First-principles data

| formula | theory | result |
|---|---|---|
| substitutional P on Ge site 4, coordinated by 1 Ti, 2 Ge and 2 Si, in atomic layer 2 of the Si0.5Ge0.5/amorphous Ti0.50(Si,Ge)0.50 interface (sample 1) | PET-MAD (a learned potential, unrelaxed) | segregation energy from the bulk -0.0463 eV |
| a Σ11(113) grain boundary in Cu with B in hole 1 and H in hole 2 | PET-MAD (a learned potential, grain ang: 18, relaxed ang: 12) | segregation energy per defect -0.376 eV; boundary energy -0.794 J/m²; excess volume 0.680 Å |